DFT results

At the transition-state theory on r²SCAN+rVV10 level, the reaction Si2H6(g) + H* → SiH3* + SiH4(g) (exchange with a surface group; the molecule's Si atom gives one of its own H atoms to the leaving group, and takes the surface's) at a surface Si atom on H-covered Si(001)-2×1, strained by +1.5% in its plane (2.44 nm² cell) (remark: not checked against measurements) shows a log10 of the rate of crossing the barrier in s⁻¹ (from the gas at 1 Torr, per free site, 400 °C) of -9.5, a log10 of the rate of crossing the barrier in s⁻¹ (from the gas at 1 Torr, per free site, 600 °C) of -6.7, a log10 of the rate of crossing the barrier in s⁻¹ (from the gas at 1 Torr, per free site, 800 °C) of -4.9, a log10 of the rate of crossing the barrier in s⁻¹ (from the gas at 1 Torr, per free site, 1000 °C) of -3.7, a log10 of the rate constant of crossing the barrier in s⁻¹ (from the adsorbed state, 400 °C) of -1.3 and a log10 of the rate constant of crossing the barrier in s⁻¹ (from the adsorbed state, 600 °C) of 1.9.